First-principles data

## YSiGe (P-6m2), P-6m2 configuration, 100% heteroatomic pairs
PBEsol results
ΔE_f: -0.55 eV/atom

## Nb7Ru (Im-3m), +4.5% strain applied along the [001] axis
mBEEF results
mean density of states in a window of roughly ±0.2 eV centred on E_F: 1.003 states/eV per atom

## Sc4PdAu2Ga (R-3m)
PBEsol results
mean density of states in a window of roughly ±0.2 eV centred on E_F: 0.725 states/eV per atom
VRH shear modulus G: 39.00 GPa
Hill-averaged Young's modulus: 104.7 GPa
second-order elastic constant C11: 171.0 GPa
second-order elastic constant C12: 88.39 GPa
second-order elastic constant C13: 71.58 GPa

## YGaO3 (Pm-3m)
BEEF-vdW results
second-order elastic constant C44: 95.33 GPa
ν_H: 0.267
longitudinal acoustic velocity (polycrystalline average): 7.227 km s⁻¹
isotropic aggregate V_S: 4.077 km s⁻¹
elastic-constant Debye temperature T_D: 600.8 K